1. monoclinic As2Se3 [P21/c], Ti on As's site, on the 4e site with 3 Se neighbours at a mean 2.42 Å: r2SCAN+rVV10 (remark: this charge state isn't settled) d_NN(Ti–Se) at q = +1 2.36 Å, Ti dopant offset from the lattice site at q = +1 0.49 Å, d_NN(Ti–Se) at q = 0 2.42 Å, Ti dopant offset from the lattice site at q = 0 0.41 Å, d_NN(Ti–Se) at q = -2 2.44 Å, Ti dopant offset from the lattice site at q = -2 0.63 Å